We ran HSE06 on a complex of Hf-site Sc and Hf-site Al in o-hafnium oxide (Pca2_1) (charge -1, spin 1/2, about C1 symmetry, nucleus: Hf with 7 O at 2.03 to 2.29 Å, 2.29 Å from the atom with the most spin) (remark: this charge is never the stable one; the electron may be partly the host's own; the isotropic part lacks core polarization) and found that its ¹⁷⁷Hf principal hyperfine coupling constant (smallest in magnitude) is -9.05 MHz, its intermediate-magnitude principal value of the ¹⁷⁷Hf hyperfine tensor is -9.20 MHz and its ¹⁷⁷Hf principal hyperfine coupling constant (largest in magnitude) is -9.84 MHz.